Calculated properties

ZrPtS4 [C2/m], -0.8% uniaxial strain along [001] | optB88-vdW | electron band mass 0.39 m_e